1. α-cristobalite SiO2(101) with 4.9 single silanols per nm², band of the Si-O stretch of OH bonded to Hf and Si (mixed with the motion of the slab's own bonds; one mode per cell) at the reacting site after the step O-HfCl3* + H2S → O-HfCl2(SH)* + HCl (earlier: HfCl4 binds at O-H and loses Cl as HCl), 1.6 nm² cell: rev-vdW-DF2 (remark: the product may have lower forms) bond length averaged over the stretching bonds 1.690 angstrom
2. bare Si(001)-2×1, band of the Si-H stretch of SiH bonded to Ge and two Si (one mode per cell) at the reacting site after the step Si2H6(g) → Si2H5* + H* (at the two atoms of one dimer (bare Si and bare Ge)), 2.4 nm² surface cell: r²SCAN+rVV10 (remark: the product may have lower forms) bond length averaged over the stretching bonds 1.493 angstrom, longitudinal interatomic force constant (Cartesian IFC) of the bond 16.1 eV/Å²
3. OH/H-terminated Ge(100)-(2×1) (one of each per dimer, all OH on the same side of the dimer row), band of the Si-O stretch of O bonded to Ge and Si (mixed with the Ge-O stretch of O bonded to Ge and Si; one mode per cell) at the reacting site after the step O-H* + SiMe3(NMe2) → O-SiMe3* + HNMe2, 1.3 nm² surface cell: rev-vdW-DF2 (remark: the product may have lower forms) bond length averaged over the stretching bonds 1.684 angstrom
4. β-Si3N4(0001) with NH2 and NH coverages of 6.0 and 6.0 nm⁻², band of the C-H stretch of CH3 bonded to N (the highest in wavenumber of 3 such; 3 modes per cell) at the reacting site after the step N-H* + Hf(NMe2)4 → N-Hf(NMe2)3* + HNMe2, 1.5 nm² surface cell: r²SCAN+rVV10 (remark: the product may have lower forms) bond length averaged over the stretching bonds 1.092 angstrom, longitudinal interatomic force constant (Cartesian IFC) of the bond 29.5 eV/Å²
5. hydroxylated m-HfO2(-111) (2.3 terminal OH and 2.3 μ-OH per nm²), band of the O-H stretch of hydrogen-bonded OH bonded to two Hf (the 2nd highest in wavenumber of 3 such; one mode per cell) at the reacting site after the step (O)2HfCl2* + H2O → (O)2HfCl(OH)* + HCl (earlier: HfCl4 binds at O-H and loses Cl as HCl, then the grafted group loses Cl as HCl to another O-H), 1.3 nm² surface cell: rev-vdW-DF2 (remark: the product may have lower forms) bond length averaged over the stretching bonds 1.010 angstrom
6. OH-terminated α-Al2O3(0001) with 15.3 bridging OH nm⁻², band of the Hf-Cl stretch of Cl bonded to Hf (one mode per cell) at the reacting site after the step O-H* + O-HfCl3* → (O)2HfCl2* + HCl (earlier: HfCl4 binds at O-H and loses Cl as HCl), 1.4 nm² surface cell: PBEsol (remark: the product may have lower forms) bond length averaged over the stretching bonds 2.393 angstrom